DFT results

freestanding (100)-oriented film of SnO2 in the α-PbO2 structure (Pbcn, 6 cation layers thick), indexed with a = 4.7 Å, b = 5.7 Å, c = 5.2 Å, no adsorbates / r2SCAN+rVV10 (remark: not checked against measurements) / cation Bader charge averaged over cation layer 1 on both sides (layer 1 = outermost): 2.44 e / cation Bader charge averaged over cation layer 2 on both sides (layer 1 = outermost): 2.59 e / cation Bader charge averaged over cation layer 3 on both sides (layer 1 = outermost): 2.60 e
TiN (B1) Σ3(55-7)/(-1-13)[1-10] ATGB / DFT (r2SCAN) (remark: not checked against measurements) / interfacial work of separation: 3.21 J/m^2
Nb5Pt3O (niobium platinum oxide) (#193), after r2SCAN structural relaxation / HSE06 + Boltzmann transport with a constant mean free path (remark: not checked against measurements) / orbital contribution to the transverse MR ratio (3-axis avg., B·λ = 100 T·nm): 5.8 % / orbital contribution to the transverse MR ratio (3-axis avg., B·λ = 1000 T·nm): 120 % / three-axis-averaged longitudinal orbital magnetoresistance at Bλ = 100 T·nm: 2.9 % / three-axis-averaged longitudinal orbital magnetoresistance at Bλ = 1000 T·nm: 41 %
Si36O75H6 model of amorphous SiO2 with a 1:6 OH-to-Si ratio, reaction Si-O + H2O → Si-OH + H-O of one molecule with one Si-O bond, for cleavage of one 1.63 Å bond selected for a low transition-state energy, where the attacked Si has 4 O neighbors and the departing O has 2 Si neighbors, with an Si–O–Si angle of 138° / PBE0-D3(BJ) on r2SCAN+rVV10 geometries (remark: barely checked against measurements; the glass is a bond-switching model; probably about 0.2 eV too low, to judge by coupled cluster on molecules) / barrier height ΔE‡ relative to the infinitely separated molecule and glass: 0.38 eV / energy barrier relative to the most stable pre-reaction complex at the bond: 0.71 eV
Ca-doped monoclinic Hf0.5Zr0.5O2 (P21/c) with 3.12% of cation sites doped, charge-compensating O vacancies on 1.56% of O sites and uncompensated O vacancies on a further 3.12%, zero pressure, one Zr16Hf15CaO61 SQS / DFT (PBEsol) (remark: not checked against measurements) / short lattice constant of the pseudocubic cell: 5.112 angstrom / intermediate pseudocubic lattice parameter: 5.188 angstrom / long-axis lattice parameter of the pseudocubic cell: 5.292 angstrom
amorphous InGaZnO4 of low density (5.24 g/cm³), O atom (bonded to 1 In, 1 Ga and 1 Zn; 3.33 Å from the defect) at interstitial H (charge -1; as H on metal; nearest metals Ga at 1.6 Å, Zn at 3.1 Å, Zn at 3.2 Å, Ga at 3.2 Å and Zn at 3.3 Å) / DFT (r2SCAN) (remark: not checked against measurements; a learned potential made the glass; usually not the lowest form at this charge; without the cell's charged background, about 0.2 eV higher per unit of positive charge; with the core hole its sign may differ) / O 1s binding energy shift in the initial-state approximation, relative to the O mean in the pristine film: -0.61 eV / initial-state O 1s core-level binding energy shift relative to the same atom in the defect-free structure: -0.05 eV
interstitially incorporated O2 molecule in amorphous indium-gallium oxide (In:Ga molar ratio of 3:1), charge -1, as a superoxide ion, with O bonded to In at 2.28 Å, In at 2.33 Å, and O bonded to In at 2.41 Å / DFT (r2SCAN) (remark: a learned potential made the glass) / r(O–O): 1.321 angstrom / largest harmonic vibrational wavenumber with only the defect atoms free to move: 1165 cm-1 / average Bader effective charge of the O in question: -0.41 e
gas-phase reaction GaH2(NiPr2) → GaH + HNiPr2 / PBE0-D3(BJ) / imaginary frequency of the transition state (absolute value): 1362 cm-1 / RTS(Ga-H) for bond breaking: 1.630 angstrom / RTS(Ga-N) for bond breaking: 2.009 angstrom / N···H separation in the TS structure for the nascent bond: 1.555 angstrom